Calculated properties

Formula, Space group, Case, Method, Result
GeHf3O8, No. 10, -, PBEsol, average distance from the Hf site to its 6 nearest neighbors 2.078 Å
spinel Ga2MgO4, -, "+2% equibiaxial strain in (001), other strain components zero", WC, calculated minimum direct band gap 2.659 eV